DFT results

Compound; Symmetry; System; Theory; Remark; Result
TiHf2NbO8; Pmm2; Ta substituting for Hf (site 2 of 2), 1 in 4; DFT-r2SCAN; -; density of electronic states g(E) within roughly 0.4 eV on either side of the Fermi level 0.133 states/eV per atom
zirconium ditelluride; C2/m; -; DFT-HSE06; -; density of electronic states g(E) within roughly 0.4 eV on either side of the Fermi level 0.251 states/eV per atom
Pd2Cu2Sn; C2/m; -; WC; -; density of electronic states g(E) within roughly 0.4 eV on either side of the Fermi level 0.397 states/eV per atom
AuNi5Te8; I-4m2; Pt substituting for Ni (4-fold site), 1 in 10; DFT-HSE06; -; density of electronic states g(E) within roughly 0.4 eV on either side of the Fermi level 0.441 states/eV per atom
Mg4YAg; Pmma; -; r2SCAN+SOC; -; density of electronic states g(E) within roughly 0.4 eV on either side of the Fermi level 0.464 states/eV per atom
rock-salt hafnium carbide; -; -; vdW-DF-C09; -; density of electronic states g(E) within roughly 0.4 eV on either side of the Fermi level 0.142 states/eV per atom
MoRu2Ni; P4/mmm; neutral nickel vacancy, 32-atom cell; HSEsol; -; density of electronic states g(E) within roughly 0.4 eV on either side of the Fermi level 0.546 states/eV per atom
Ti3Ta2NbRu6; P4mm; molybdenum substituting for tantalum (site 2 of 2), 1 in 4; SCAN; -; density of electronic states g(E) within roughly 0.4 eV on either side of the Fermi level 0.755 states/eV per atom
Y4Ge2N; I4/mmm; -; DFT-HSE06; -; density of electronic states g(E) within roughly 0.4 eV on either side of the Fermi level 0.543 states/eV per atom
barium digermanide; P6/mmm; -; vdW-DF-C09; doubtful; density of electronic states g(E) within roughly 0.4 eV on either side of the Fermi level 0.531 states/eV per atom
Ir5Al6; C2/m; zinc substituting for aluminum (12-fold site), 1 in 18; DFT-PBEsol; -; density of electronic states g(E) within roughly 0.4 eV on either side of the Fermi level 0.254 states/eV per atom
Pt2Cu; C2/m; zinc substituting for copper (next to 2 Cu and 10 Pt), 8.33% Zn; DFT-PBEsol; -; density of electronic states g(E) within roughly 0.4 eV on either side of the Fermi level 0.837 states/eV per atom
LaNi6Si4; P-6m2; bismuth substituting for silicon (9-fold site), 1 in 12; TM; -; density of electronic states g(E) within roughly 0.4 eV on either side of the Fermi level 0.593 states/eV per atom
MnNi5Zn6; Immm; -; HISS; -; "density of electronic states g(E) within roughly 0.4 eV on either side of the Fermi level 0.231 states/eV per atom; degree of spin polarisation around EF -9.24 %; maximum local spin moment 4.224 μB"
TaRhCu4; F-43m; Ir substituting for Rh, 1 in 4; DFT-r2SCAN; -; density of electronic states g(E) within roughly 0.4 eV on either side of the Fermi level 0.370 states/eV per atom
CoTeBr; Pmmn; neutral bromine antisite on the tellurium site, 24-atom cell; r2SCAN+rVV10; -; "density of electronic states g(E) within roughly 0.4 eV on either side of the Fermi level 0.461 states/eV per atom; degree of spin polarisation around EF -7.79 %; total magnetic moment per cell 1.688 μB; maximum local spin moment 0.687 μB"
RuRh2; P-3m1; neutral hydrogen interstitial, 27-atom cell; WC; -; density of electronic states g(E) within roughly 0.4 eV on either side of the Fermi level 1.091 states/eV per atom
HfZrTaWSi2; Pmn2_1; -; DFT-r2SCAN; -; "density of electronic states g(E) within roughly 0.4 eV on either side of the Fermi level 0.257 states/eV per atom; Hf2TaWSi2–Zr2TaWSi2 mixing energy (Pmn21 endmembers as reference) 0.372 meV per atom"
Au3Ag2Zn2; C2/m; Al substituting for Zn, 1 in 8; DFT-HSE06; -; density of electronic states g(E) within roughly 0.4 eV on either side of the Fermi level 0.213 states/eV per atom
ZrNbW4; F-43m; hafnium substituting for zirconium, 1 in 4; rev-vdW-DF2; -; density of electronic states g(E) within roughly 0.4 eV on either side of the Fermi level 0.607 states/eV per atom
NbWMoSe6; Cm; Bi substituting for Se (site 3 of 6), 1 in 18; r2SCAN+D3(BJ); -; density of electronic states g(E) within roughly 0.4 eV on either side of the Fermi level 0.342 states/eV per atom
TiMo2W3PtAl; P1; -; DFT-r2SCAN; -; "density of electronic states g(E) within roughly 0.4 eV on either side of the Fermi level 0.854 states/eV per atom; polycrystalline shear modulus in the Voigt-Reuss-Hill approximation 110.2 GPa; Hill Young's modulus EH 288.6 GPa; TiMo5PtAl–TiW5PtAl mixing energy (Pmm2 endmembers as reference) 3.003 meV per atom; VRH Poisson's ratio 0.310; vL (polycrystal) 5.425 km/s"
TaWSi; Pnma; neutral Si vacancy, 24-atom cell; DFT-HSE06; -; density of electronic states g(E) within roughly 0.4 eV on either side of the Fermi level 0.427 states/eV per atom
Sn3Ge3Si; Cm; neutral silicon vacancy (next to 1 Ge, 1 Si and 2 Sn), 42-atom cell; DFT-PBEsol; doubtful: a label or description may not fit the structure that was computed; density of electronic states g(E) within roughly 0.4 eV on either side of the Fermi level 0.214 states/eV per atom